antiperovskite Mn3AlC, on the lattice of Mn3ZnC by GGA-PBE -> mean nearest-neighbour distance 2.095 angstrom, average distance from the Al site to its 12 nearest neighbors 2.736 angstrom
PtPdNi2Si4 in Pm, +2.4% biaxial strain in the (001) plane, other dimensions held by GGA-PBE -> mean nearest-neighbour distance 2.367 angstrom, shortest bond length from Ni to its first coordination sphere 2.345 angstrom, longest Ni bond length in the first coordination shell 2.859 angstrom
WTaS3Te in P3m1, on the lattice of WReS3Te by PBE+D3(BJ) -> mean nearest-neighbour distance 2.484 angstrom, average distance from the Ta site to its 6 nearest neighbors 2.462 angstrom
tin telluride, two-dimensional crystal, +0.75% uniaxial strain in its plane, at right angles to a shortest lattice vector by GGA-PBEsol -> mean nearest-neighbour distance 2.884 angstrom, vertical distance between the top and bottom atoms 3.131 angstrom, shortest bond length from Sn to its first coordination sphere 2.884 angstrom, longest Sn bond length in the first coordination shell 3.180 angstrom, in-plane strain perpendicular to the loading direction -0.409 %
NbSTe in P-3m1, on the lattice of MoSTe by PBE+D3(BJ) -> mean nearest-neighbour distance 2.625 angstrom, average distance from the Nb site to its 6 nearest neighbors 2.626 angstrom
SbTe2, two-dimensional crystal, on the lattice of CoTe2 by GGA-PBEsol -> mean nearest-neighbour distance 2.922 angstrom, vertical distance between the top and bottom atoms 4.154 angstrom, average distance from the Sb site to its 6 nearest neighbors 2.922 angstrom
SnSiGe2 in I-42d, -3% biaxial strain in the (001) plane, other dimensions held by GGA-PBEsol -> mean nearest-neighbour distance 2.419 angstrom, shortest bond length from Si to its first coordination sphere 2.365 angstrom, longest Si bond length in the first coordination shell 2.365 angstrom
SnSi3C2Ge2 in Pm, +2.4% shear strain between [001] and [010] by r²SCAN -> mean nearest-neighbour distance 2.083 angstrom, shortest bond length from Ge to its first coordination sphere 2.374 angstrom
InAl3O6 in Cm, on the lattice of GaAl3O6 by GGA-PBE -> mean nearest-neighbour distance 1.823 angstrom, average distance from the In site to its 4 nearest neighbors 1.964 angstrom
CdMnO2 in C2/m, +1.6% uniaxial strain along [100], other dimensions held by GGA-PBE -> mean nearest-neighbour distance 2.246 angstrom, shortest bond length from Cd to its first coordination sphere 2.405 angstrom, longest Cd bond length in the first coordination shell 2.420 angstrom
lanthanum tritelluride, two-dimensional crystal, +1% biaxial strain in its plane by GGA-PBE -> mean nearest-neighbour distance 3.227 angstrom, vertical distance between the top and bottom atoms 9.494 angstrom, shortest bond length from La to its first coordination sphere 3.292 angstrom, longest La bond length in the first coordination shell 3.437 angstrom
TaNb2Ru9 in Cmmm, +1.6% biaxial strain in the (100) plane, other dimensions held by r²SCAN -> mean nearest-neighbour distance 2.737 angstrom, shortest bond length from Nb to its first coordination sphere 2.740 angstrom, longest Nb bond length in the first coordination shell 2.785 angstrom
ZrRu3C in Pm-3m, +3% shear strain between [001] and [110] by GGA-PBE -> mean nearest-neighbour distance 2.208 angstrom, shortest bond length from Zr to its first coordination sphere 2.862 angstrom, longest Zr bond length in the first coordination shell 2.923 angstrom
Rb2LiLuCl6 in R-3m, on the lattice of Cs2LiLuCl6 by r²SCAN -> mean nearest-neighbour distance 2.765 angstrom, average distance from the Rb site to its 12 nearest neighbors 3.719 angstrom
Al2TeSe, two-dimensional crystal by r²SCAN -> mean nearest-neighbour distance 2.553 angstrom, vertical distance between the top and bottom atoms 4.968 angstrom, a 3.929 angstrom, average distance from the Al site to its 4 nearest neighbors 2.569 angstrom
MnRh2Sn in Fm-3m, on the lattice of MnRh2Ge by GGA-PBEsol -> mean nearest-neighbour distance 2.595 angstrom, average distance from the Sn site to its 8 nearest neighbors 2.595 angstrom
cubic zirconium oxysulfide, +1.5% uniaxial strain along [111], other dimensions held by GGA-PBE -> mean nearest-neighbour distance 2.265 angstrom, shortest bond length from O to its first coordination sphere 2.102 angstrom, longest O bond length in the first coordination shell 2.115 angstrom
SnGe6Si3 in Cm, +2.4% uniaxial strain along [100], other dimensions held by GGA-PBEsol -> mean nearest-neighbour distance 2.446 angstrom, shortest bond length from Ge to its first coordination sphere 2.420 angstrom, longest Ge bond length in the first coordination shell 2.659 angstrom
Hg6Sn2Se7Te in Pm, on the lattice of Pb6Sn2Se7Te by GGA-PBEsol -> mean nearest-neighbour distance 2.676 angstrom, average distance from the Hg site to its 6 nearest neighbors 3.088 angstrom
CaScGa8 in C2/m, +2.25% shear strain between [001] and [010] by GGA-PBEsol -> mean nearest-neighbour distance 2.614 angstrom, shortest bond length from Ca to its first coordination sphere 3.122 angstrom, longest Ca bond length in the first coordination shell 3.961 angstrom
vanadium pentoxide in C2/c, on the lattice of Nb2O5 by GGA-PBE -> mean nearest-neighbour distance 1.676 angstrom, average distance from the V site to its 6 nearest neighbors 2.116 angstrom
TaVCo4 in F-43m, -3.6% uniaxial strain along [001], other dimensions held by GGA-PBEsol -> mean nearest-neighbour distance 2.380 angstrom, shortest bond length from V to its first coordination sphere 2.619 angstrom, longest V bond length in the first coordination shell 2.794 angstrom
Ag2O in P-3m1, on the lattice of Ti2O by GGA-PBE -> mean nearest-neighbour distance 2.224 angstrom, average distance from the Ag site to its 3 nearest neighbors 2.224 angstrom
ZnHgI4 in P-4m2, -2.4% uniaxial strain along [100], other dimensions held by PBE+D3(BJ) -> mean nearest-neighbour distance 2.725 angstrom, shortest bond length from I to its first coordination sphere 2.629 angstrom, longest I bond length in the first coordination shell 2.816 angstrom
LiInW2O8 in C2/c, +3% shear strain between [100] and [010] by GGA-PBEsol -> mean nearest-neighbour distance 1.886 angstrom, shortest bond length from W to its first coordination sphere 1.791 angstrom, longest W bond length in the first coordination shell 2.203 angstrom
CsVMo2O8 in P-3m1, +1.5% shear strain between [11-20] and [0001] by GGA-PBEsol -> mean nearest-neighbour distance 1.893 angstrom, shortest bond length from V to its first coordination sphere 1.943 angstrom, longest V bond length in the first coordination shell 1.951 angstrom
MgGeTi2O6 in R3, +3% biaxial strain in the (11-20) plane, other dimensions held by GGA-PBEsol -> mean nearest-neighbour distance 1.927 angstrom, shortest bond length from O to its first coordination sphere 1.859 angstrom, longest O bond length in the first coordination shell 2.520 angstrom
SnGeSi4N8 in Pm, -3% biaxial strain in the (001) plane, other dimensions held by GGA-PBE -> mean nearest-neighbour distance 1.749 angstrom, shortest bond length from Ge to its first coordination sphere 1.819 angstrom, longest Ge bond length in the first coordination shell 1.842 angstrom
MoSiC2 in P3m1, +1.5% biaxial strain in the (0001) plane, other dimensions held by r²SCAN -> mean nearest-neighbour distance 1.950 angstrom, shortest bond length from Mo to its first coordination sphere 1.992 angstrom, longest Mo bond length in the first coordination shell 2.142 angstrom
K2AuBi in F-43m, on the lattice of Hg2AuBi by r²SCAN -> mean nearest-neighbour distance 3.151 angstrom, average distance from the K site to its 8 nearest neighbors 3.151 angstrom
chromium arsenate in I-4 by GGA-PBE (remark: doubtful) -> mean nearest-neighbour distance 1.744 angstrom
germanium selenide, two-dimensional crystal, +1.5% biaxial strain in its plane by LDA -> mean nearest-neighbour distance 2.541 angstrom, vertical distance between the top and bottom atoms 2.777 angstrom, shortest bond length from Se to its first coordination sphere 2.541 angstrom, longest Se bond length in the first coordination shell 2.599 angstrom